Simulation summary

* monoclinic ZnMgSSe [Cm], substitutional copper on the zinc site (Cu_Zn) (site 1 of 3), 1 in 9: HSE06 hybrid DFT (remark: doubtful: it includes the strain energy of another functional's geometry) ΔE_sub 1.95 eV
* akimotoite (MgSiO3) [R-3], substitutional iridium on the silicon site (Ir_Si), 1 in 14: MACE-MPA-0 (machine-learned potential) ΔE_sub 6.86 eV
* tetragonal Al5RuTi [P4/mmm], substitutional hafnium on the titanium site (Hf_Ti), 1 in 4: r2SCAN+SOC ΔE_sub -0.13 eV
* tetragonal ZnAu2Sc2Mg3 [P-4m2], substitutional mercury on the zinc site (Hg_Zn), 1 in 4: rVV10 ΔE_sub 0.01 eV
* cubic AlFeMnNb [F-43m], substitutional molybdenum on the niobium site (Mo_Nb), 1 in 8: r2SCAN+rVV10 (remark: doubtful) ΔE_sub 0.58 eV
* trigonal MoNb2TaC2 [P3m1], substitutional nitrogen on the carbon site (N_C) (next to 6 Nb), 1 in 8: DFT (PBEsol) ΔE_sub -1.24 eV
* Cu2ZnGeTe4 [I-42m], Ir substituting for Cu, 1 in 8: r2SCAN+D3(BJ)-ATM ΔE_sub 1.67 eV
* tetragonal TlKTe2 [I4/mcm], substitutional arsenic on the tellurium site (As_Te), 1 in 16: PBEsol+D3(BJ) (remark: doubtful: it includes the strain energy of another functional's geometry) ΔE_sub 1.48 eV
* SiSe2 [P21/c], Cr substituting for Si (site 1 of 2), 1 in 8: r2SCAN+rVV10 (remark: doubtful: it includes the strain energy of another functional's geometry) ΔE_sub 0.72 eV
* cubic Li2O [Fm-3m], substitutional hydrogen on the oxygen site (H_O), 1 in 16: DFT-LDA (remark: doubtful: it includes the strain energy of another functional's geometry) ΔE_sub 7.77 eV
* α-Ti [P63/mmc], Ga substituting for Ti, 1 in 36: r2SCAN+SOC (remark: doubtful: it includes the strain energy of another functional's geometry) ΔE_sub -1.13 eV
* cubic ZrHf3CN3 [Pm-3m], substitutional oxygen on the nitrogen site (O_N), 1 in 12: DFT (PBEsol) ΔE_sub -1.32 eV
* Cd2Zn4SeTe5 [P1, triclinic], B-for-Zn substitution (site 1 of 4), 1 in 8: PBEsol+D3(BJ) (remark: doubtful: it includes the strain energy of another functional's geometry) ΔE_sub 2.94 eV
* B2 CdYb, substitutional lead on the cadmium site (Pb_Cd), 1 in 16: DFT (PBEsol) ΔE_sub -0.50 eV
* Al5Lu3O12 garnet, substitutional yttrium on the lutetium site (Y_Lu), 1 in 12: HSE06 hybrid DFT ΔE_sub -0.20 eV
* orthorhombic Si5C [Cmc21], substitutional oxygen on the carbon site (O_C), 1 in 6: OFR2 (remark: doubtful: it includes the strain energy of another functional's geometry) ΔE_sub -2.95 eV
* cubic Co7Ti4Ge6 [Im-3m], substitutional lithium on the titanium site (Li_Ti), 1 in 8: DFT (PBEsol) ΔE_sub 1.16 eV
* tetragonal Bi2SnZn [I-42d], substitutional indium on the tin site (In_Sn), 1 in 8: HSE06 hybrid DFT (remark: doubtful: it includes the strain energy of another functional's geometry) ΔE_sub 0.00 eV
* hexagonal GaV4SiN2 [P-6m2], substitutional indium on the vanadium site (In_V) (site 1 of 2), 1 in 16: r2SCAN meta-GGA ΔE_sub 4.31 eV
* Mg2LaPt2 [I4/mmm], Au substituting for Pt, 1 in 10: r2SCAN meta-GGA ΔE_sub 0.67 eV
* ScBi4SbTe9 [Cm], Ge substituting for Bi (site 3 of 4), 1 in 12: r2SCAN+D3(BJ) ΔE_sub 0.89 eV
* monoclinic Ni3RuTi4Si4 [Pm], substitutional bismuth on the silicon site (Bi_Si) (site 4 of 4), 1 in 8: r2SCAN meta-GGA ΔE_sub 2.53 eV
* Ge3Si2C [P3m1], Al substituting for Si (site 1 of 2), 1 in 18: DFT-LDA (remark: doubtful: it includes the strain energy of another functional's geometry) ΔE_sub 0.50 eV
* tetragonal Ga2CuTe4 [P-42m], substitutional iodine on the tellurium site (I_Te), 1 in 16: DFT (PBEsol) ΔE_sub -0.51 eV